Computed values

Within r2SCAN+rVV10, Bi1 F8 Pd2 [C2/m, #12] is found to have a formation enthalpy of -1.79 eV per atom.
Within r2SCAN+rVV10, Bi1 Cl4 K1 [C2/c, #15] is found to have a formation enthalpy of -1.58 eV per atom.
Au2 Ga1 Hf1 [I4/mmm, #139] was studied in r2SCAN, where its formation enthalpy equals -0.40 eV per atom.
Within r2SCAN, Ca1 Ga2 La3 [Pmc2₁, #26] is found to have a formation enthalpy of -0.48 eV per atom.
Au1 Mo1 Pd2 [R3m, #160] was studied in r2SCAN, where its formation enthalpy equals -0.05 eV per atom.
Within r2SCAN, Ag1 Ba2 Pt4 Sb3 [P4̄m2, #115] is found to have a formation enthalpy of -0.81 eV per atom.
Within r2SCAN+rVV10, Cs3 Pa2 S7 [Cmmm, #65] is found to have a formation enthalpy of -1.68 eV per atom.
Within r2SCAN, Ag1 Ga1 Pd1 Pt1 [P4mm, #99] is found to have a formation enthalpy of -0.44 eV per atom.
Within r2SCAN, CoAl2 [I4/mmm] is found to have a formation enthalpy of -0.39 eV per atom.
Sr2AgZnF8 [P-1] was studied in r2SCAN, where its formation enthalpy equals -3.05 eV per atom.
Within r2SCAN, Tl2Cr3O12 [Pbcn] is found to have a formation enthalpy of -1.45 eV per atom.
Cs3 Pu2 Sc1 Te6 [C2/m, #12] was studied in r2SCAN+rVV10, where its formation enthalpy equals -1.47 eV per atom.
Ag1 Co1 O4 Pt1 [Imma, #74] was studied in r2SCAN+U, where its formation enthalpy equals -0.79 eV per atom.
Cl8 Li2 Pu1 [C2/m, #12] was studied in r2SCAN+rVV10, where its formation enthalpy equals -1.70 eV per atom.
Ca2 Fe2 Li1 N3 [C2/c, #15] was studied in r2SCAN, where its formation enthalpy equals -0.76 eV per atom.
Within r2SCAN+rVV10, B1 Cl1 H5 N1 [Cmc2₁, #36] is found to have a formation enthalpy of -0.55 eV per atom.
Within r2SCAN, Ba2 Mn1 Pt3 Sn4 [P4̄m2, #115] is found to have a formation enthalpy of -0.75 eV per atom.
Within r2SCAN+U, Cu2 Ga1 Gd1 O7 Sr2 [Ima2, #46] is found to have a formation enthalpy of -2.41 eV per atom.
C6H10CoO6 [C2/c] was studied in r2SCAN+U+rVV10, where its formation enthalpy equals -0.65 eV per atom.
Mg1 Zn12 [I4/mmm, #139] was studied in r2SCAN, where its formation enthalpy equals -0.01 eV per atom.
Y2Ir3Pd2B4 [Fmmm] was studied in r2SCAN, where its formation enthalpy equals -0.70 eV per atom.
C3 O1 Sc8 Se4 [R3̄m, #166] was studied in r2SCAN, where its formation enthalpy equals -1.66 eV per atom.
C₆H₂CdN₂O₄ [P2₁/c, #14] was studied in r2SCAN+rVV10, where its formation enthalpy equals -0.52 eV per atom.
Within r2SCAN, B6 Br1 Na3 O10 [Pnma, #62] is found to have a formation enthalpy of -2.49 eV per atom.